Sr5Bi2OTe [P4/mmm], on the lattice of Sr5Bi2OSe by HSE06 -> elastic constant C33 89.41 GPa, elastic constant C44 18.75 GPa, Poisson's ratio (Hill average) 0.256, longitudinal speed of sound in a polycrystal 3.739 km/s, transverse speed of sound in a polycrystal 2.142 km/s, elastic Debye temperature 222.8 K
RbAgC2 [P4/mmm] by PBEsol -> elastic constant C33 287.2 GPa, elastic constant C44 1.83 GPa, Poisson's ratio (Hill average) 0.292
Zr2PtIr3Si4 [P-4m2] by PBEsol -> elastic constant C33 287.1 GPa, elastic constant C44 73.53 GPa, Poisson's ratio (Hill average) 0.370, longitudinal speed of sound in a polycrystal 5.178 km/s, transverse speed of sound in a polycrystal 2.351 km/s, elastic Debye temperature 315.8 K
Rb2Ge2PAs [P3m1] by PBEsol -> elastic constant C33 62.39 GPa, elastic constant C44 22.01 GPa, Poisson's ratio (Hill average) 0.236, longitudinal speed of sound in a polycrystal 3.928 km/s, transverse speed of sound in a polycrystal 2.310 km/s, elastic Debye temperature 253.1 K